compound	case	method	remark	result
interstitial O near the interface of amorphous SiO2 on amorphous InGaZnO4	3.0 Å into the amorphous InGaZnO4 from interface 2, bonded to 1 In + 1 O at charge +1, bonded to 3 In at charge -2	TASK	one site in one model; a metastable level in HSE06; the glass itself may hold the carrier; includes a wider rearrangement of the stack; the same calculation in HSE06 missed its lab check	transition level above valence band of amorphous InGaZnO4 (0/-1) 2.06 eV
defect complex of an oxygen vacancy and an added sulfur atom near the a-Al₂O₃/a-InGaZnO₄ heterointerface	z = 0.6 Å into amorphous Al₂O₃, with z = 0 at interface 1	r2SCAN meta-GGA	one site in one model; a metastable level in HSE06; includes a wider rearrangement of the stack; the same calculation in HSE06 missed its lab check	transition level above valence band of amorphous InGaZnO4 (+1/0) 0.76 eV